formula & case & functional & remark & result \\
\hline
Al(Me-amd)(CH3) adsorbed on Co(0001) & Me-amd: N,N'-dimethylacetamidinate & rev-vdW-DF2 & - & d$_{min}$(Al–Co), adsorbate Al to surface Co 2.32 Å; d$_{min}$(N–Co), adsorbate N to surface Co 2.28 Å; maximum Al-C bond length within the adsorbate 2.42 Å; Al–N bond distance in the adsorbate 2.02 Å; maximum C-N bond length within the adsorbate 1.46 Å; d(C–C) in the adsorbate 1.49 Å \\
Al(acac)Cl adsorbed on Al/Co-terminated CoAl(110) & acac: acetylacetonate & rev-vdW-DF2 & the program warned about an electronic state & d$_{min}$(Al–Co), adsorbate Al to surface Co 2.39 Å; shortest Al_ads–Al_surf distance 2.69 Å; d$_{min}$(C–Co), adsorbate C to surface Co 2.06 Å; d$_{min}$(O–Al), adsorbate O to surface Al 1.89 Å; d$_{min}$(C–Al), adsorbate C to surface Al 2.50 Å; longest C–C bond in the adsorbed species 1.52 Å \\